Crystal	Space group	Theory	Heat of formation [eV per atom]	experimental value
CaNi2Al3	Cmcm	r²SCAN	-0.5	-
Na4Y3MnS8	R-3m	r²SCAN	-1.8	-
Ba3SnS5	I4/mcm	r2SCAN+rVV10	-1.9	-
Tl2SnTeSe5	Cmc21	r2SCAN+rVV10	-0.3	-
C6H10O5	P21	r2SCAN+rVV10	-0.6	-
C4H20MnN4Te2	C2/c	r2SCAN+rVV10	-0.3	-
beta-sodium aluminum hexafluoride	Immm	r²SCAN	-3.3	Na3AlF6 (cryolite, P21/c): formation enthalpy = -3318 kJ/mol (298 K)
PdGa3Sn	P21/m	r²SCAN	-0.2	-
CmHO	F-43m	r²SCAN	-2.3	-
Rb2WO4	C2/m	r²SCAN	-2.4	-
RbPbSb	Pnma	r2SCAN+rVV10	-0.4	-
C16H11Cl4CsO6	P-1	r2SCAN+rVV10	-0.4	-
ScHfRuRh	F-43m	r²SCAN	-0.9	-
Ca2Ni5Zn5	Pmmm	r²SCAN	-0.3	-
CsVSe3	C2221	r2SCAN+rVV10	-1.0	-
K2CaHgF6	P21/c	r²SCAN	-2.9	-
Y3Ti4O12	Pnma	r2SCAN+U	-3.6	-
ScZnGa	P63/mmc	r²SCAN	-0.6	-
BaCuBi	P-6m2	r2SCAN+rVV10	-0.7	-
LaTiNbGe2	I-4m2	r²SCAN	-0.7	-
MnTiS3	R-3	r²SCAN	-1.3	-
Sr3Au2Zn2Sb4	P-3m1	r2SCAN+rVV10	-0.8	-
Mn2TiSi	P4/mmm	r²SCAN	-0.4	-
SrCoRhAs2	I-4m2	r²SCAN	-0.7	-
SrHf(AsO4)2	P-3	r²SCAN	-2.4	-
AgMnNpS4	Imma	r²SCAN	-1.1	-
Rb3PaU3S8	R-3m	r2SCAN+rVV10	-1.8	-
Rb2VCl4	I4/mmm	r2SCAN+U+rVV10	-2.0	-
Yb2Pd2Cd	P4/mbm	r²SCAN	-0.7	-
RhGa2Al	Cmcm	r²SCAN	-0.5	-
LaYCo8B2	P6/mmm	r²SCAN	-0.2	-
C15H21Br3	R3	r2SCAN+rVV10	-0.1	-